Computed values

| Compound | Space group | System | Functional | Remark | Result |
|---|---|---|---|---|---|
| BaNp(PO$_4$)$_2$ | C2/c, No. 15 | - | r²SCAN | - | phonon cut-off frequency ν$_{max}$ 1133 cm^-1; frequency of the highest longitudinal optical (LO) mode at the Γ point 1131 cm^-1; mean vibrational frequency 453 cm^-1; Debye temperature Θ$_D$ based on the mean phonon frequency ⟨ω⟩ 868 K; largest frequency gap in the phonon band structure 298 cm^-1; vibrational zero-point energy 84.2 meV atom⁻¹ |
| Pt4SeS3 | P-4m2 | - | r²SCAN | - | phonon cut-off frequency ν$_{max}$ 460 cm^-1; mean vibrational frequency 228 cm^-1; Debye temperature Θ$_D$ based on the mean phonon frequency ⟨ω⟩ 438 K; largest frequency gap in the phonon band structure 51 cm^-1; vibrational zero-point energy 42.4 meV atom⁻¹; c$_v$ at 298 K 0.185 J g⁻¹ K⁻¹ |
| Sr$_2$Pb$_2$EuCu$_3$O$_8$ | P4/mmm, No. 123 | - | PBEsol+U | has imaginary modes; without LO-TO splitting | top zone-centre optical mode 630 cm^-1 |
| CuN$_2$F$_2$ | C2/m, No. 12 | - | r2SCAN+rVV10 and HSE06 | - | ε$_s$ 3 |
| open-framework Si (Si24) | Cmcm | at 600 K | r²SCAN | - | phonon thermal conductivity (κ$_{ph}$) 27 W/(m K); isotopically pure lattice thermal conductivity 28 W/(m K); lattice thermal conductivity at a grain size of 100 nm 13 W/(m K); phononic thermal diffusivity 15 mm²/s; isochoric heat capacity Cv 1.80 MJ/(m³ K); anharmonic phonon line width in % of frequency (heat-capacity-weighted average) 0.81 |
| CuScS$_2$ | P3m1, No. 156 | - | r2SCAN + spin-orbit coupling | The undoped crystal's own electrons and holes change the coefficient by 10 μV/K or more up to 10¹⁸ per cm³ at 900 K, and the second set's often at heavier doping and lower temperature too. Those values hang on the gap, and on giving electrons and holes the same relaxation time. r2SCAN usually makes a gap too narrow. HSE06 gives these bands a gap of 1.89 eV | thermoelectric power of the undoped crystal parallel to the a axis at 600 K -163 uV/K; thermoelectric power of the undoped crystal parallel to the a axis at 900 K -111 uV/K; undoped c-axis Seebeck coefficient at 600 K 201 uV/K; undoped c-axis Seebeck coefficient at 900 K 246 uV/K |
| stannite copper zinc germanium sulfide | - | - | r²SCAN | - | ω$_{LO}$,max 386 cm^-1 |
| niobium oxytrichloride | P$\bar{4}$2$_1$m, No. 113 | conduction electrons | r2SCAN + spin-orbit coupling | The electrons are so heavy that they may hop rather than move in bands, which the calculation assumes | highest power factor normalised by the relaxation time at 300 K 4.9 ×10¹⁰ W/(m K² s); highest power factor normalised by the relaxation time at 600 K 8.3 ×10¹⁰ W/(m K² s); highest power factor normalised by the relaxation time at 900 K 12 ×10¹⁰ W/(m K² s) |